{"compound": "PdTl2F6(10-10) surface", "space_group": "P-3m1", "system": "thickness t = 10.2 Å", "method": "LDA", "surface energy [J/m²]": 0.3}